Calculated properties

Stillinger-Weber (force field) run on orthorhombic STeZn₂ (Pmc2₁) finished: energy of mixing from ZnS and ZnTe in the P63mc structure = 32.28 meV/atom